First-principles data

1. amorphous Si3N4 with 4.3 NH2 and 4.3 NH per nm², MoO2Cl2 adsorbed on a full inhibitor layer of butylamine (bound by BuNH2 → C4H11N*; 1.7 per nm²), 1.16 nm² cell, gas at 10 Pa: transition-state theory on rev-vdW-DF2//r2SCAN+rVV10 (remark: not checked against measurements; one patch of a glass that a learned potential made; the slab has a lower form; with estimated vibrations) log10(θ) at adsorption-desorption equilibrium for the intact molecule, 400 °C, reactions ignored -1.2
2. SiICH$_{3}$* → CH$_{3}$* + SiI* on the Si-terminated (10$\bar{1}$1) surface of hexagonal MoSi$_{2}$: harmonic transition-state theory on rev-vdW-DF2 (remark: this method missed its lab check on barriers) log10 k$_{f}$(200 °C) in s⁻¹ -0.6, log10 k$_{f}$(300 °C) in s⁻¹ 1.7, log10 k$_{f}$(400 °C) in s⁻¹ 3.3, base-10 logarithm of the per-site reverse rate constant in s⁻¹ at 300 °C and unit coverages 0.3